| Formula | System | Method | Remark | Result |
|---|---|---|---|---|
| clean (0001) facet of Ru | reaction Hf(OtBu)4 → Hf(OtBu)3* + OtBu* (Hf(OtBu)4 = tetrakis(tert-butoxo)hafnium) at a full inhibitor layer of acetylacetone (enol) (bound by Hacac → C5H7O2* + ½ H2; 2.5 per nm²), 1.57 nm² periodic slab model | optB88-vdW//r2SCAN+rVV10 | not checked against measurements; the inhibitors move aside, over an unknown barrier | adsorbed-product state energy with respect to the isolated reactants -0.16 eV |
| non-crystalline SiOCN with 11 atom % H (represented by Si40O40N18C10H14) | reaction Si-C + H2 → Si-H + H-C of one molecule with one Si-C bond, at a representative 1.84 Å Si–C bond, attacked Si coordinated by 1 O, 2 N and 1 C, leaving C by 2 H and 2 Si at 106°, 113° and 114° to the bond | rev-vdW-DF2 on r2SCAN+rVV10 geometries | the same calculation in r2SCAN+rVV10 missed its lab check on reaction energies; the glass is a bond-switching model | ΔE_rxn (vs. free molecule + empty glass, negative = favourable) 1.64 eV |
| the reaction HCO* → CO* + H* on Co/Si-terminated CoSi2(110) | - | RPBE//rev-vdW-DF2 | not checked against measurements | reaction energy relative to isolated adsorbed species, without coadsorbate interactions -0.67 eV |
| reaction of adsorbed Zn(C2H5)2F with adsorbed MoOF3 to form adsorbed MoO(C2H5)F3 and Zn(C2H5)F on Mo(110) | - | RPBE//rev-vdW-DF2 | this method puts whole depositions too far uphill; a bond is so stretched that an adsorbate may be little more than its pieces | reaction energy relative to isolated adsorbed species, without coadsorbate interactions 0.44 eV |
| bond-breaking step that turns adsorbed AlH(CH3)2 into adsorbed Al(CH3)2 plus hydrogen adatom on Al/Ir-terminated IrAl(110) | - | optB88-vdW//rev-vdW-DF2 | this method puts whole depositions too far uphill; a bond is so stretched that an adsorbate may be little more than its pieces | reaction energy relative to isolated adsorbed species, without coadsorbate interactions 0.06 eV |
| reaction Mo(Cp)* + H* → Mo* + CpH* on Si-terminated hexagonal MoSi2(10-11) | - | RPBE//rev-vdW-DF2 | this method puts whole depositions too far uphill | reaction energy relative to isolated adsorbed species, without coadsorbate interactions 1.90 eV |
| the reaction AlBr2I* → AlBr2* + I* on Al-terminated Al3Ti(110) | - | r2SCAN+rVV10//rev-vdW-DF2 | this method puts whole depositions too far uphill | reaction energy relative to isolated adsorbed species, without coadsorbate interactions -0.02 eV |
| decomposition of adsorbed AlH(CH3)2 to adsorbed AlH(CH3) and adsorbed CH3 on Al/Rh-terminated RhAl(110) | - | optB88-vdW//rev-vdW-DF2 | this method puts whole depositions too far uphill; a bond is so stretched that an adsorbate may be little more than its pieces | reaction energy relative to isolated adsorbed species, without coadsorbate interactions -0.06 eV |